Within HSE06 hybrid DFT, Na$_{2}$MnSbCl in P4/nmm is found to have a calculated band gap of 1.4 eV.
Li$_{4}$BeGeSi$_{2}$ in P3m1 was studied in r2SCAN meta-GGA, where its calculated band gap equals 0.0 eV.
PbNbNBr$_{4}$ in C2 was studied in HSE06 hybrid DFT, where its calculated band gap equals 1.8 eV.
Within DD-r²SCANH, β-lithium metatitanate is found to have a calculated band gap of 5.8 eV.
Within r2SCAN meta-GGA, KPd$_{4}$P in P4/mmm is found to have a calculated band gap of 0.0 eV.
Within HSE06 hybrid DFT, Tl$_{2}$PtAs$_{2}$S$_{6}$ in P-3 is found to have a calculated band gap of 1.5 eV.
Within rev-vdW-DF2, MgZnCl$_{4}$ in I-4 is found to have a calculated band gap of 4.4 eV.
Na$_{2}$AuAs in Cmcm was studied in r2SCAN meta-GGA, where its calculated band gap equals 0.6 eV.
Within HSE06 hybrid DFT, KSnH$_{3}$ in Cm is found to have a calculated band gap of 2.8 eV.
caesium azide (CsN$_{3}$) in C2/m was studied in r²SCAN+rVV10, where its calculated band gap equals 4.8 eV.
KCrSnSe$_{4}$ in Pm was studied in HSE06 hybrid DFT, where its calculated band gap equals 1.1 eV.
SrY2Te4 in P2/m was studied in DD-r²SCANH with spin-orbit coupling, where its calculated band gap equals 1.4 eV.
Within HSE06 hybrid DFT, KLuF4 in Cmcm is found to have a calculated band gap of 8.3 eV.
Within r2SCAN meta-GGA, Dy2Ge2O7 in P21/c (no spin) (remark: 4f levels left out) is found to have a calculated band gap of 4.2 eV.
Within evGW0, KInI$_{2}$Br$_{2}$ in Cc is found to have a calculated band gap of 5.3 eV.
Within r²SCAN+rVV10, Ge$_{7}$Sb$_{2}$Se$_{10}$ in R-3m is found to have a calculated band gap of 0.1 eV.